Simulation summary

formula & system & functional & remark & result \\
\hline
the gas-phase dissociative electron attachment e⁻ + SiMe3(NEtMe) → SiMe2(NEtMe)⁻ + CH3 & - & B2GP-PLYP-D3(BJ)//ωB97X-D3(BJ) & not checked against measurements & 0 K thermochemical limit for the reaction 3.00 eV \\
gaseous CH2ClI & name: chloroiodomethane & ωB97M-V without VV10//ωB97X-D3(BJ) & not checked against measurements & static electronic polarizability (α$_{xx}$ + α$_{yy}$ + α$_{zz}$)/3 9.39 Å3 \\
amorphous In-Ga oxide (In:Ga = 1:1) & Ga atom (bonded to 6 O; 3.22 Å from the defect) at an O vacancy (charge +2; the missing O was bonded to 1 In and 2 Ga; nearest metals Ga at 1.8 Å, In at 2.3 Å, Ga at 2.7 Å, Ga at 2.8 Å and In at 3.2 Å) & r²SCAN & not checked against measurements; a learned potential made the glass; includes a lasting rearrangement of the glass; without the cell's charged background, about 0.2 eV higher per unit of positive charge; with the core hole its sign may differ & Ga 1s binding energy shift in the initial-state approximation, relative to the Ga mean in the pristine film -0.04 eV; ΔE$_{B}$(Ga 1s, initial state) with respect to the same site in the defect-free cell 0.05 eV \\
gas-phase dissociative electron attachment e⁻ + CNMe → CN⁻ + CH3 & parent molecule: methyl isocyanide & B2GP-PLYP-D3(BJ)//ωB97X-D3(BJ) & not checked against measurements & 0 K thermochemical limit for the reaction 0.31 eV \\
pair of neutral W and Os atoms in vacuum & lowest electronic state found, interaction energy divided by the bare nuclear Coulomb repulsion & scalar-relativistic r²SCAN & not checked against measurements; lacks spin-orbit coupling, which matters here & screening function at r = 1.8 Å -4.72e-05; screening function at r = 2 Å -0.000105 \\
gas-phase dissociative ionization e⁻ + Hf(NMe2)(OH)3 → Hf(NMe2)(OH)2 + OH⁺ + 2 e⁻ & - & r²SCAN-D4//ωB97X-D3(BJ) & not checked against measurements & 0 K thermochemical limit for the reaction 18.46 eV \\
amorphous indium gallium oxide with an atomic In:Ga ratio of 2:1 & O atom (bonded to 3 In and 1 Ga; 2.59 Å from the defect) at interstitial H (charge -1; as a hydroxyl; nearest metals Ga at 2.4 Å, In at 2.6 Å, In at 2.6 Å, Ga at 2.8 Å and In at 2.9 Å) & r²SCAN & such values missed their lab check; a learned potential made the glass; metals trap two of the electrons, and in HSE06 such forms are almost never as stable as charge +1 & ¹⁷O quadrupole coupling constant (C_Q) 3.69 MHz; quadrupolar asymmetry parameter η$_{Q}$ 0.85 \\
InGaZnO$_{4}$ in the amorphous state & metal atom (of those within 4 Å) whose 1s level changes most at interstitial H (charge +1) & LAK on r²SCAN geometries & such values missed their lab check; a learned potential made the glass; some sites include a lasting rearrangement of the glass & mean abs(C_Q) of ⁷¹Ga for 25 sites with Ga as that atom 17.5 MHz; absolute ⁷¹Ga C_Q (lowest of 25 sites where that metal is Ga) 9.2 MHz; max abs(C_Q) of ⁷¹Ga for 25 sites with Ga as that atom 30.7 MHz; 1σ spread in the absolute ⁷¹Ga quadrupole coupling constant C_Q across 25 sites where the atom is Ga 5.2 MHz; size of the quadrupole coupling C_Q of ⁷¹Ga (mean over the 17 sites where it's bonded to 4 O) 17.6 MHz; size of the quadrupole coupling C_Q of ⁷¹Ga (mean over the 8 sites where it's bonded to 5 O) 17.2 MHz \\